| crystal | symmetry | method | E_mix (ref. Mg2Ge and Mg2Sn, both Fm-3m) [meV atom⁻¹] |
|---|---|---|---|
| Mg4SnGe | P4/mmm | SCAN | 18.39 |